Calculations on calcium on the copper site in L10 AuCu [P4/mmm, tetragonal] (1 in 16) with HSE12s yield a density of electronic states g(E) within roughly 0.4 eV on either side of the Fermi level of 0.245 states/eV per atom.
With MACE-MPA-0 (machine-learned potential), we obtain for hexagonal MnPtGe [P6̄m2, hexagonal] a B_0 of 134 GPa.